DFT results

transition-state theory on r2SCAN+rVV10 (no better than guessing on published processes) predicts that the initial uptake of tricarbonyl(trimethylenemethane)ruthenium with no inhibitor on (2×1)-reconstructed Ge(100) with each dimer atom capped by a single H compared with amorphous SiO₂ bearing 4.1 OH/nm² (P_prec = 10 Pa) (remark: this method missed its lab check on sticking probabilities; first steps on ideal surfaces, not a film's selectivity; one patch of a glass that a learned potential made; the reference surface relaxed to a lower form; the slab has a lower form; this approach missed its lab check on selectivity) has a log10 of the uptake rate on H-terminated Ge normalized to that on SiO₂ at 150 °C of -8.9.